Computed values

compound & case & functional & remark & total electron impact ionisation cross-section at 12 eV [Å²] & total electron impact ionisation cross-section at 15 eV [Å²] & total electron impact ionisation cross-section at 20 eV [Å²] & total electron impact ionisation cross-section at 30 eV [Å²] & total electron impact ionisation cross-section at 50 eV [Å²] & total electron impact ionisation cross-section at 70 eV [Å²] \\
\hline
gaseous YCl3(NCMe) & name: (acetonitrile)trichloroyttrium & binary-encounter-Bethe (BEB) theory on G0W0 levels//ωB97X-D3(BJ) & not checked against measurements & 0.791 & 4.00 & 8.89 & 15.4 & 20.5 & 21.4 \\